| Crystal | Symmetry | Functional | Heat of formation [eV atom⁻¹] |
|---|---|---|---|
| MgRhAu | P4/nmm | DFT-r2SCAN | -0.33 |
| Mg3V5B12 | Pmm2 | DFT-r2SCAN | -0.49 |
| LiSrPd4 | Cmmm | DFT (LDA) | -0.44 |
| NaMgAlF6 | P312 | DFT-r2SCAN | -3.68 |
| Hg2CdZnS4 | I-4 | r2SCAN+rVV10 | -0.53 |
| BaZn(CO3)2 | R-3 | DFT-r2SCAN | -1.99 |
| RaIr2Ge2 | I4/mmm | r2SCAN+rVV10 | -0.61 |
| TlSmSe2 | R-3m | r2SCAN+rVV10 | -1.59 |